Calculated properties

With r2SCAN+U, we obtain for a random alloy of CaV0.25Rh0.75O3 (Pnma) an E_mix of -21.9 meV atom⁻¹, a regular solution parameter Ω of -0.583 eV per shared site, a total spin moment per atom of 0.10 Bohr magnetons per atom, a crystallographic density Dx of 5.31 g/cc and a departure of the cell volume from Vegard's law (positive if larger) of -0.1 %. Calculations on MgPtAu2O4 (P2/m) with r2SCAN meta-GGA yield an E above hull of 0.0 meV atom⁻¹, an atomization energy per atom of 4.27 eV/atom, a crystallographic density Dx of 11.01 g/cc and a formation energy per atom including spin-orbit coupling of -1.072 eV/atom. With HSE06 hybrid DFT, we obtain for N on O's site next to a vacancy of O in rutile GeO2 (P42/mnm) (remark: N_O–v_O(+4) may not be converged) a spin magnetic moment in the +4 charge state of 1 μ_B. With HSE06 hybrid DFT, we obtain for NiPS3 (C2/m, monoclinic) a computed single-layer band gap of 3.05 eV.